Within DFT-HSE06, C11H9FN2O3 (P-1) is found to have a calculated band gap of 4.42 eV.
CaNi2Al9 (I41/amd) was studied in DFT-r2SCAN, where its calculated band gap equals 0.00 eV.